First-principles data

We ran r²SCAN on Pb on Ba's site in rhombohedral BaTiO3 [R3m] and found that its nearest-neighbor Pb-O distance (charge state +2) is 2.23 Å and its off-center distance of the Pb dopant, charge state +2 is 0.63 Å.